Calculated properties

amorphous In-Ga oxide (In:Ga = 1:2), O atom (bonded to 2 In and 2 Ga; 3.04 Å from the defect) at an O vacancy holding two H (charge +2; as one H on metal and a hydroxyl; the missing O was bonded to 3 Ga; nearest metals Ga at 1.8 Å, Ga at 2.3 Å, Ga at 2.7 Å, Ga at 3.0 Å and Ga at 3.0 Å) by r²SCAN (remark: not checked against measurements; a learned potential made the glass; without the cell's charged background, about 0.2 eV higher per unit of positive charge; with the core hole its sign may differ) => initial-state O 1s binding energy relative to the average for oxygen in the defect-free film 0.38 eV, O 1s binding energy shift without final-state effects, relative to the same atom in the absence of the defect -0.08 eV
amorphous In-Ga-Zn oxide (In:Ga:Zn = 1:4:1), O atom (bonded to 1 In and 2 Ga; 2.61 Å from the defect) at an O vacancy holding one H (charge -1; as H on metal; the missing O was bonded to 1 In and 2 Ga; nearest metals In at 1.8 Å, Ga at 1.8 Å, Ga at 2.4 Å, Ga at 3.2 Å and Ga at 3.3 Å) by r²SCAN (remark: not checked against measurements; a learned potential made the glass; metals trap two of the electrons, and in HSE06 such forms are almost never as stable as charge +1; without the cell's charged background, about 0.2 eV higher per unit of positive charge; with the core hole its sign may differ) => initial-state O 1s binding energy relative to the average for oxygen in the defect-free film 0.12 eV, O 1s binding energy shift without final-state effects, relative to the same atom in the absence of the defect -0.19 eV
amorphous InGaZnO_x (In/Ga/Zn molar ratio 3/2/1), O atom (neighbours Ga at 1.90 Å (which has 4 O), Ga at 1.93 Å (4 O), Ga at 2.21 Å (5 O), In at 2.22 Å (6 O)), defect-free, melt-quenched sample 4 by r²SCAN (remark: not checked against measurements; a learned potential made the glass) => initial-state O 1s binding energy relative to the average for oxygen in the defect-free film 0.58 eV
amorphous In-Ga oxide (In:Ga = 2:1), O atom (bonded to 4 In; 2.82 Å from the defect) at an O vacancy holding one H (charge -1; as H on metal; the missing O was bonded to 2 In and 2 Ga; nearest metals In at 1.9 Å, Ga at 1.9 Å, Ga at 2.1 Å, In at 2.6 Å and Ga at 3.5 Å) by r²SCAN (remark: not checked against measurements; a learned potential made the glass; metals trap two of the electrons, and in HSE06 such forms are almost never as stable as charge +1; without the cell's charged background, about 0.2 eV higher per unit of positive charge; with the core hole its sign may differ) => initial-state O 1s binding energy relative to the average for oxygen in the defect-free film 0.00 eV, O 1s binding energy shift without final-state effects, relative to the same atom in the absence of the defect -0.34 eV
amorphous Ga-Zn-O with Ga:Zn = 5:1, O atom (bonded to 3 Ga; 3.35 Å from the defect) at interstitial H (charge -1; as a hydroxyl; nearest metals Ga at 2.3 Å, Ga at 2.3 Å, Zn at 3.0 Å, Ga at 3.0 Å and Ga at 3.1 Å) by r²SCAN (remark: not checked against measurements; a learned potential made the glass; the structure isn't a minimum in HSE06; metals trap two of the electrons; without the cell's charged background, about 0.2 eV higher per unit of positive charge; with the core hole its sign may differ) => initial-state O 1s binding energy relative to the average for oxygen in the defect-free film -0.61 eV, O 1s binding energy shift without final-state effects, relative to the same atom in the absence of the defect -0.25 eV
InGaZnO4 (amorphous, quench rate = 3 K/ps), O atom (bonded to 1 In, 1 Ga and 2 Zn; 3.28 Å from the defect) at an O vacancy (charge 0; the missing O was bonded to 2 In and 1 Ga; nearest metals In at 1.4 Å, In at 2.3 Å, Ga at 2.4 Å, In at 3.1 Å and Zn at 3.2 Å) by r²SCAN (remark: not checked against measurements; a learned potential made the glass; with the core hole its sign may differ) => initial-state O 1s binding energy relative to the average for oxygen in the defect-free film -0.05 eV, O 1s binding energy shift without final-state effects, relative to the same atom in the absence of the defect 0.09 eV
amorphous In-Zn-O with In:Zn = 1:2, O atom (bonded to 3 In and 1 Zn; 2.44 Å from the defect) at an O vacancy (charge 0; the missing O was bonded to 1 In and 3 Zn; nearest metals Zn at 1.5 Å, Zn at 1.7 Å, Zn at 1.8 Å, In at 2.8 Å and In at 2.9 Å) by r²SCAN (remark: not checked against measurements; a learned potential made the glass; with the core hole its sign may differ) => initial-state O 1s binding energy relative to the average for oxygen in the defect-free film -0.20 eV, O 1s binding energy shift without final-state effects, relative to the same atom in the absence of the defect 0.21 eV